Simulation summary

C5H4Cl2OS2 (C2/c) | HSE06+D3(BJ) (remark: without LO-TO splitting) | highest-frequency Γ mode without LO–TO splitting 3206 cm^-1
WCo4Cu (F-43m, no. 216) | DFT-LDA (remark: doubtful: it includes the strain energy of another functional's geometry) | formation energy per atom 0.04 eV atom⁻¹